Task: estimate the PBEsol ΔSCF on r²SCAN+rVV10 geometries result for a Cl atom (bonded to 3 Ru of the surface) of reacted Si(nPr)Cl3 (split into C3H7Cl2Si (on Ru) and Cl (on Ru)) on clean Ru(0001) (areal coverage of 0.99 per square nanometer) (remark: its lab check passed, but had no case like this; other products may be lower).
Answer: Cl 2p3/2 binding energy (referenced to the Fermi level, calibrated to one measured line) 199.01 eV

Q: What does LDA give for Mn solute at the Σ13(431)[-111] symmetric tilt grain boundary of fcc Cu (sitting substitutionally on Cu positions, solute excess counted as 3.07 solute atoms per nm²)?
A: The Mn impurity moment is 3.75 μB.

Q: What does HSE06 (partly with r²SCAN force constants) + T-matrix and Boltzmann transport give for a P substitutional on Zn (PZn) in rhombohedral ZnInGaO4 in R3m (orientationally averaged, ordered configuration, +3 charge state, without scattering by free carriers) (remark: the same calculation in r2SCAN missed its lab check on dopants that give free carriers; the defect's scattering is probably a little low; the real, disordered material conducts heat much less well)?
A: The defect concentration n_d that lowers κ_L by 10% at 300 K is 1.4e+19 cm^-3 and the defect concentration n_d that lowers κ_L by 50% at 300 K is 2.8e+20 cm^-3.

Q: What does PBEsol give for S substituting for Cu at the metastable Σ5 (310)[001] symmetric tilt grain boundary in θ-CuAl2 (1 solute atom per 0.91 nm²) (remark: not checked against measurements; the solute relaxes over 1 Å off that site)?
A: The solute binding energy at the most stable site relative to a substitutional site in bulk CuAl2, negative if bound is -1.29 eV.

Q: What does r²SCAN give for interstitial N at the Σ3 (111)[1-10] symmetric tilt grain boundary in fluorite NiSi2 (1 solute atom per 0.88 nm²) (remark: not checked against measurements)?
A: The Rice-Wang change in cleavage work per impurity atom (negative when embrittling), impurity at its minimum-energy site on either cleaved surface is 0.01 eV, the solute-induced change in work of separation, with the solute at its most stable site on either fracture surface is 0.00 J m-2 and the energy to transfer the solute from an interstitial site in bulk NiSi2 to its most stable site on either fracture surface is -0.80 eV.

Q: What does PBE0-D3(BJ)//ωB97X-D3(BJ) give for the gas-phase ion-pair formation e⁻ + SiMe3(NHSiMe3) → SiMe3⁺ + NHSiMe3⁻ + e⁻ (remark: not checked against measurements)?
A: The minimum energy thermochemically required for the reaction at 0 K is 9.35 eV.

Q: What does ωB97X-D3(BJ) give for gaseous Mo(CO)4(CNMe)⁻ (doublet, anion of: tetracarbonyl(methyl isocyanide)molybdenum)?
A: The maximum net Hirshfeld spin population (α − β) on one metal-bound CO is 0.19 and the Hirshfeld spin population on the methyl isocyanide ligand is 0.27.

Task: estimate the optB88-vdW//rev-vdW-DF2 result for RhCl3* → RhCl2* + Cl* on Al/Rh-terminated RhAl(110) (remark: this method puts whole depositions too far uphill).
Answer: reaction energy relative to isolated adsorbed species, without coadsorbate interactions -0.92 eV